Compound, Space group, Method, Remark, Formation energy [eV per atom]
PdSeS, P21/c, rev-vdW-DF2, -, -0.30
DyMnZn3, Cmcm, GGA-PBE, -, -0.08
AgCuNiSn, F-43m, GGA-PBEsol, -, 0.03
KLaSn2O6, P4/mmm, GGA-PBE, -, -2.11
VCrRh2B2, P-62m, GGA-PBE, -, -0.42
GaAlAsSb, Pmm2, LDA, -, -0.24
InGa2Sb3, P3m1, PW91, doubtful: it includes the strain energy of another functional's geometry, -0.15
CrMnSTe, P3m1, GGA-PBEsol, -, -0.22